Simulation summary

Calculations on cubic VBaO3 with HSE06 yield a magnetic moment of 0.20 Bohr magnetons per atom. Calculations on AlNiCo in F-43m with LDA yield a magnetic moment of 0.45 Bohr magnetons per atom. Calculations on Bi2MnCa in P4/nmm ((110)-plane biaxial strain: -1%) with PBEsol yield a magnetic moment of 0.00 Bohr magnetons per atom. Calculations on SnRuBa2O6 in P4/mmm with HSE06 yield a magnetic moment of 0.20 Bohr magnetons per atom. With PBE, we obtain for praseodymium(III) nitride in Fm-3m a magnetic moment of 0.95 Bohr magnetons per atom. Calculations on SnRuSr2O6 in I4/m (+2.4% strain along [100], no Poisson relaxation) with PBE (remark: not the ground state) yield a magnetic moment of 0.20 Bohr magnetons per atom. With PBE, we obtain for FeNaK2F6 double perovskite (at the lattice parameters of Rb2NaFeF6) a magnetic moment of 0.50 Bohr magnetons per atom. Calculations on RhCo5 in Pmm2 (at the lattice parameters of Ru5Rh) with LDA yield a magnetic moment of 1.57 Bohr magnetons per atom. Calculations on FeInO3 in Pm-3m (at the lattice parameters of LaFeO3) with PBE yield a magnetic moment of 0.61 Bohr magnetons per atom. With r²SCAN, we obtain for FeRuSr3O6 in R-3c a magnetic moment of 0.55 Bohr magnetons per atom. Calculations on AlCuNi6 in P4/mmm with r²SCAN yield a magnetic moment of 0.34 Bohr magnetons per atom. Calculations on CuNiCo2 in R3m with PBEsol yield a magnetic moment of 0.90 Bohr magnetons per atom.